- the reaction Si2H6* → SiH3SiH2* + H* on Ru(0001) precovered with 5.9 O per nm², 1.02 nm² cell: harmonic transition-state theory on rev-vdW-DF2 (remark: this method missed its lab check on clean surfaces' barriers; an adsorbate has partly split) 300 °C reverse rate constant per site at unit coverages, log10(k/s⁻¹) 12.7
- ferroelectric LiTaO3, substitutional Zn on the Ta site, each chemical potential set to the energy per atom of the pure element: rev-vdW-DF2 with HSE06 band edges (remark: not checked against measurements) formation energy with the Fermi level at midgap 7.74 eV, thermodynamically stable charge state at EF = E_VBM + Eg/2 -3 e
- wurtzite AlN with Sc on 33.3% of the cation sites, stress-free, one quasi-random Al32Sc16N48 cell, uniform polarization reversal through the layered hexagonal structure: r2SCAN+rVV10 volume per cation at the transition state 21.99 Å^3, transition-state c/a ratio 1.293, calculated band gap Eg (at the transition state) 2.03 eV
- decomposition of adsorbed Al(CH3CH(CH2)CH3)Cl to adsorbed AlCl and CH3CH(CH2)CH3 on the Al/Co termination of CoAl(110): optB88-vdW//rev-vdW-DF2 (remark: this method puts whole depositions too far uphill) energy change of the surface reaction, each species adsorbed on its own -0.05 eV
- magnesium substituted for titanium at the head-to-tail 90° (101) domain boundary in tetragonal PbTiO3, defect coordinates (0.5, 0.5, 0.5) referred to the nonpolar parent cell, charge q = -2, wall coverage of one defect per 89 Å²: PBEsol on r2SCAN+rVV10 geometries (remark: not checked against measurements; the periodic cell distorts the wall's potential step; uncorrected for its images' field, which can attract the wall; a lower bound) overall migration barrier of the domain wall past the defect in the easier direction 0.179 eV, highest overall energy barrier for domain-wall motion past the defect in the harder direction 0.181 eV
- Ir [Fm-3m], vacancy-mediated jump of one Nb solute atom into an adjacent vacant Ir site, migration path of 2.72 Å, initial-to-final site vector (0, 0.5, 0.5) in crystal coordinates: RPBE (remark: not checked against measurements) saddle-point energy relative to the initial state 2.06 eV
- HfO2 in the orthorhombic Pbcn structure with 3.12% C substitution on the cation sublattice, σ = 0, single SQS configuration, Hf31CO64: r2SCAN+rVV10 (remark: not checked against measurements) ΔE relative to the polar Pca2_1 phase 93.7 meV per formula unit
- the gas-phase dissociative ionization e⁻ + SiOCl(OH) → SiCl(OH)⁺ + O + 2 e⁻: ωB97M-V//ωB97X-D3(BJ) (remark: not checked against measurements) thermochemical onset at 0 K 14.86 eV
- α-quartz SiO2 [P3221], C on Si's site next to P on Si's site, charge 0, spin 1/2, about C1 symmetry, nucleus: P with 4 O at 1.45 to 1.58 Å, part of the defect, 4.01 Å from the atom with the most spin: HSE06 (remark: this charge is never the stable one; the isotropic part lacks core polarization) eigenvalue of A(³¹P) closest to zero 0.74 MHz, ³¹P A-tensor principal component of second-largest magnitude 0.80 MHz, largest-magnitude principal value of the ³¹P hyperfine tensor 1.97 MHz
- a-Si3N4 slab terminated by NH2 (4.3 nm⁻²) and NH (4.3 nm⁻²), reaction N-H* + Ru(EtCp)2 → N-Ru(EtCp)* + EtCpH (Ru(EtCp)2 = bis(ethylcyclopentadienyl)ruthenium) at a full inhibitor layer of trichloro(propyl)silane (bound by Si(nPr)Cl3 + H* → SiC3H7Cl2* + HCl; 2.6 per nm²), less one molecule per cell,, surface cell area 1.16 nm², p = 10 Pa: transition-state theory on rev-vdW-DF2//r2SCAN+rVV10 (remark: not checked against measurements; its edge-sharing tetrahedra may be unusually reactive; one patch of a glass that a learned potential made; the slab has a lower form; with estimated vibrations) lg(r_net / s⁻¹) per site, competing pathways excluded, T = 150 °C -37.1, lg(r_net / s⁻¹) per site, competing pathways excluded, T = 250 °C -30.3, lg(r_net / s⁻¹) per site, competing pathways excluded, T = 350 °C -25.7
- gaseous Co(NO), name: nitrosylcobalt: r2SCAN-D4//ωB97X-D3(BJ) (remark: not checked against measurements; the double hybrid and the other functionals disagree; a ground state's spin is unsure; lacks the spin-orbit correction) adiabatic ionization energy 7.31 eV
- low-density a-InGaZnO4 model with ρ = 5.53 g·cm⁻³, O atom (neighbours Zn at 2.02 Å (which has 3 O), In at 2.14 Å (5 O), In at 2.26 Å (5 O), In at 2.30 Å (6 O); 2.39 Å from the defect) at an O vacancy holding one H (charge +1; as H on metal; the missing O was bonded to 1 In and 2 Zn; nearest metals Zn at 1.5 Å, Zn at 1.6 Å, In at 2.5 Å, Ga at 2.9 Å and Zn at 3.4 Å): LAK ΔSCF on r2SCAN geometries (remark: not checked against measurements; a learned potential made the glass; without the cell's charged background, about 0.2 eV higher per unit of positive charge) ΔBE(O 1s) relative to the O mean in the defect-free film -0.27 eV